| crystal | symmetry | functional | minimum optical phonon frequency ω_min at the Γ point (imaginary modes negative) [1/cm] |
|---|---|---|---|
| LiSi2P3 | Imm2 | HISS | 114.6 |